DFT results

crystal; space group; system; functional; remark; result
perovskite sodium trifluorozincate; -; ion: F, by: vacancy, directions: 3; HSE06 (on a learned potential's structures, which DFT didn't relax again where its forces were small, with any size correction from that potential's own relaxations, and in HSE06's lattice); -; F vacancy migration barrier for 3D diffusion (HSE06) 0.28 eV
orthorhombic AcAl3; Cmcm, No. 63; (100) slab; r2SCAN meta-GGA; -; γ_surf 1.05 J/m²
tetragonal BaAc2S4; I-42d, No. 122; -; r²SCAN+rVV10; -; heat of formation -2.56 eV atom⁻¹
orthorhombic Hf3PtSb7; Pnma, No. 62; -; r2SCAN meta-GGA; -; K0 100 GPa
Co3RuPd2; P4/mmm; (103) surface; r2SCAN meta-GGA; on (103), O next to Co, H to Co and Ru; H2O dissociated-state energy with the fragments next to each other (r2SCAN meta-GGA) -1.22 eV
Ni12GaTe20Cl3; P-3m1; -; r²SCAN+rVV10; -; heat of formation -0.33 eV atom⁻¹
Sc3S4; R-3m; (0001) surface; r²SCAN+rVV10; -; workfunction 5.54 eV
tetragonal Ce2Ho3Pa3O16; P-4m2, No. 115; -; HSE06 hybrid DFT; -; heat of formation -3.79 eV atom⁻¹
Li3CdSbO5; P-1; interstitial H; the study of a defect in DD-RSH-CAM (with r²SCAN's lattice and size correction); -; formation energy of interstitial H⁺ with the Fermi level at the valence band maximum (DD-RSH-CAM, H2 gas reference) -3.43 eV
trigonal TiNbMo; P3m1, No. 156; -; r2SCAN meta-GGA; -; K0 179 GPa
tetragonal Ni3Al2Ge; P4/mmm, No. 123; -; r2SCAN meta-GGA; -; cell volume per atom 11.9 Å3/atom
orthorhombic Zn2I3Br; Cmc21, No. 36; substitutional chromium on the zinc site; r²SCAN+rVV10, against HSE06's band edges; relaxed again to a b axis 11% shorter than its try's; "EC − ED 2.93 eV; acceptor transition level relative to the valence band maximum 2.29 eV; energy depth of the deepest Cr-related level 1.15 eV"